| Compound | Symmetry | Case | Functional | Remark | Result |
|---|---|---|---|---|---|
| Ga5AlN2P4 | P3m1 | -0.8% biaxial strain parallel to (11-20) | PBEsol | - | energy relative to the unstrained cell 1.308 meV/atom; mean in-plane stress, positive in tension -1.625 GPa |
| AgInGa4S4Se4 | P-42m | under +1.5% shear between [110] and [001] | r2SCAN | - | energy relative to the unstrained cell 0.312 meV/atom; shear stress 0.276 GPa |
| CaAlF6 | Fm-3m | +1.5% [111] uniaxial strain, lateral dimensions fixed | PET-MAD-S 1.6 (machine-learned potential) | - | energy relative to the unstrained cell 0.861 meV/atom; uniaxial stress, positive in tension 1.110 GPa |
| ordered GaTe0.5Se0.5 | P-6m2 | -1.2% axial strain in the [11-20] direction | PET-OMAD-S+D3(BJ) (machine-learned potential) | - | energy relative to the unstrained cell 0.873 meV/atom; uniaxial stress, positive in tension -0.930 GPa |
| BiSbO3 | Pna2_1 | -3% axial strain in the [100] direction | PBEsol | - | energy relative to the unstrained cell 2.745 meV/atom; uniaxial stress, positive in tension -1.678 GPa |
| ordered In0.2Al0.8Sb | I-4m2 | -1.6% biaxial strain parallel to (001) | PET-OMAD-S (machine-learned potential) | - | energy relative to the unstrained cell 3.532 meV/atom; mean in-plane stress, positive in tension -1.168 GPa |
| Au2AgIn2Sn | P-4m2 | -2.25% biaxial strain in the (001) plane | PBEsol | doubtful | energy relative to the unstrained cell 3.010 meV/atom |
| LaLiSTe | R-3m | -0.75% biaxial strain parallel to (10-10) | r²SCAN+SOC | - | energy relative to the unstrained cell 0.667 meV/atom; mean in-plane stress, positive in tension -0.514 GPa |
| Al5PBi2Sb2 | R3m | +1.6% biaxial strain parallel to (0001) | LDA | - | energy relative to the unstrained cell 4.935 meV/atom; mean in-plane stress, positive in tension 1.747 GPa |
| Al2B2P3As | P3m1 | under +4.5% shear between [0001] and [11-20] | PET-OMat-S (machine-learned potential) | - | energy relative to the unstrained cell 4.880 meV/atom; shear stress 1.791 GPa |
| In4Al2P3Sb3 | P3m1 | +1.6% uniaxial strain along [11-20], other dimensions held | r2SCAN | - | energy relative to the unstrained cell 2.115 meV/atom; uniaxial stress, positive in tension 1.538 GPa |
| wurtzite GaN | P6_3mc | under +1.5% shear between [0001] and [1-100] | Tersoff (force field) | - | energy relative to the unstrained cell 0.657 meV/atom; shear stress 1.238 GPa |
| Rb2TlInO4 | P2/m | +2% biaxial strain in the (010) plane, other dimensions held | r²SCAN+D3(BJ)-ATM | - | energy relative to the unstrained cell 7.951 meV/atom; mean in-plane stress, positive in tension 3.769 GPa |
| In2Ga4NP4As | P1 | +1% biaxial strain parallel to (100), zero out-of-plane strain | PET-OMAD-S+D3(BJ) (machine-learned potential) | - | energy relative to the unstrained cell 2.342 meV/atom; mean in-plane stress, positive in tension 1.858 GPa |
| W3MoS2Se6 | P3m1 | +0.75% biaxial strain in the (0001) plane | optPBE-vdW | - | energy relative to the unstrained cell 1.487 meV/atom; mean in-plane stress, positive in tension 1.593 GPa |
| SiS2 | Pna2_1 | +1.5% biaxial strain parallel to (001) | SCAN+rVV10 | - | energy relative to the unstrained cell 2.154 meV/atom; mean in-plane stress, positive in tension 1.242 GPa |
| ordered Mo0.75W0.25O3 | Cm | +2.4% biaxial strain parallel to (001) | vdW-DF | - | energy relative to the unstrained cell 4.874 meV/atom; mean in-plane stress, positive in tension 2.035 GPa |
| ordered Si1.5Ge0.5C3 | Cm | +0.75% biaxial strain parallel to (100) | OFR2 | - | energy relative to the unstrained cell 1.424 meV/atom; mean in-plane stress, positive in tension 3.461 GPa |
| Ba2MnTeO6 | Fm-3m | +1.5% biaxial strain parallel to (001), zero out-of-plane strain | r2SCAN | not the ground state; doubtful: two programs disagree under PBEsol | energy relative to the unstrained cell 5.361 meV/atom |
| LiCuInAlTe4 | I-4 | +3% axial strain in the [110] direction | PET-MAD-S 1.6 (machine-learned potential) | - | energy relative to the unstrained cell 3.633 meV/atom; uniaxial stress, positive in tension 1.313 GPa |
| low cristobalite (SiO2) | - | +1% biaxial strain parallel to (110) | PET-MAD-S 1.6 (machine-learned potential) | - | energy relative to the unstrained cell 0.443 meV/atom; mean in-plane stress, positive in tension 0.488 GPa |
| SnI2 | P3m1 | under +1.12% shear between [0001] and [1-100] | r²SCAN+rVV10 | - | energy relative to the unstrained cell 0.106 meV/atom; shear stress 0.075 GPa |
| ZrGeO4 | Cmmm | -3% biaxial strain parallel to (001) | rigid-ion Morse (force field) | - | energy relative to the unstrained cell 33.90 meV/atom; mean in-plane stress, positive in tension -16.92 GPa |
| Sr2Ca2SbBiO | I4mm | +1% axial strain in the [001] direction | BLYP | - | energy relative to the unstrained cell 0.432 meV/atom; uniaxial stress, positive in tension 0.497 GPa |
| ordered Sn0.5Ge0.2Si0.3 | Imm2 | -2.4% biaxial strain parallel to (100) | GFN1-xTB (tight binding) | - | energy relative to the unstrained cell 5.935 meV/atom; mean in-plane stress, positive in tension -1.391 GPa |
| BeZnTe2 | P3m1 | -0.75% biaxial strain parallel to (0001) | PET-OMat-S (machine-learned potential) | - | energy relative to the unstrained cell 1.025 meV/atom; mean in-plane stress, positive in tension -0.844 GPa |
| MgCdZnS3 | P3m1 | -3.6% biaxial strain parallel to (0001) | PBEsol | - | energy relative to the unstrained cell 21.07 meV/atom; mean in-plane stress, positive in tension -4.214 GPa |
| AgInTe2 | I-42d | -2.4% biaxial strain parallel to (100), zero out-of-plane strain | r2SCAN | - | energy relative to the unstrained cell 11.62 meV/atom; mean in-plane stress, positive in tension -2.405 GPa |
| IrSb3 | Im-3 | -0.8% biaxial strain in the (111) plane | PBEsol | - | energy relative to the unstrained cell 2.023 meV/atom; mean in-plane stress, positive in tension -1.640 GPa |
| Mg2Hg2Se3Te | P3m1 | +1% biaxial strain parallel to (0001) | AM05 | - | energy relative to the unstrained cell 1.349 meV/atom; mean in-plane stress, positive in tension 0.740 GPa |
| stannite-type Cu2CdSnSe4 | - | +4.5% [001] uniaxial strain, lateral dimensions fixed | PBEsol | - | energy relative to the unstrained cell 11.49 meV/atom; uniaxial stress, positive in tension 3.340 GPa |
| InGa3As4 | Pmm2 | -0.5% biaxial strain in the (010) plane | PET-OMAD-S (machine-learned potential) | - | energy relative to the unstrained cell 0.495 meV/atom; mean in-plane stress, positive in tension -0.642 GPa |